Ba3In9Bi2 [Immm]
functional: DFT (r2SCAN)
ε2 at 3 eV excluding the intraband (Drude) term: 14
ε2 at 5 eV excluding the intraband (Drude) term: 4.2

Cs2HgIBr3 [P21/m]
functional: r2SCAN+rVV10
volume: 40.8 Å³ per atom

NiAuSn [Pnma]
functional: DFT (r2SCAN)
absorption cross section per unit volume of a small sphere in water from 400 to 700 nm: 16 μm²/μm³
absorption cross section per unit volume of a small sphere in water from 700 to 1350 nm: 5.3 μm²/μm³

Cs2Ac2PuO6 [C2/m]
functional: r2SCAN+U
minimum plutonium–oxygen bond distance d_min: 2.23 Å
minimum actinium–oxygen bond distance d_min: 2.48 Å
minimum cesium–oxygen bond distance d_min: 3.11 Å

CaGd2O4 [Pnma]
functional: DFT (r2SCAN)
Curie-Weiss temperature θCW: -20 K

Sr2Cu3Ga4Ge (strontium copper gallium germanide) [P-4m2]
functional: DFT (r2SCAN)
E_f: -0.35 eV/atom

Na3Np2TaN6 (sodium neptunium tantalum nitride) [C2/m]
functional: DFT (r2SCAN)
net spin magnetisation including spin-orbit coupling: 3.74 μB per formula unit

Ac2ReO5 (actinium rhenium oxide) [I4/m]
functional: DFT (r2SCAN)
mean Bader effective charge QB of Ac: 2.32 e
mean Bader effective charge QB of Re: 1.93 e
mean Bader effective charge QB of O: -1.31 e

intermetallic LaPd3Pt2 [P6/mmm]
functional: DFT (r2SCAN)
volume: 18.6 Å³ per atom

intermetallic La3Co2Ni7 [R-3m]
functional: DFT (r2SCAN)
highest spin moment in any atom-centred sphere: 1.72 Bohr magnetons

Hg3In4I4 (mercury indium iodide) [P-1]
functional: r2SCAN+rVV10
volume: 34.0 Å³ per atom

intermetallic NiCu [Pnma]
functional: DFT (r2SCAN)
calculated band-gap energy: 0.00 eV

BaInSi [Imma]
functional: DFT (r2SCAN)
ε2 at 3 eV excluding the intraband (Drude) term: 13
ε2 at 5 eV excluding the intraband (Drude) term: 6.7

KTl2CrF6 (potassium thallium chromium fluoride) [Fm-3m]
functional: r2SCAN+U
magnetization: 0.21 T

Ba2In7Ge [P-4m2]
functional: DFT (r2SCAN)
In–In nearest-neighbor distance: 2.84 Å
minimum indium–germanium bond distance d_min: 2.89 Å
minimum barium–indium bond distance d_min: 3.78 Å

RbBa2BiO5 (rubidium barium bismuth oxide) [Immm]
functional: DFT (r2SCAN)
minimum bismuth–oxygen bond distance d_min: 2.11 Å
minimum barium–oxygen bond distance d_min: 2.58 Å
minimum rubidium–oxygen bond distance d_min: 3.24 Å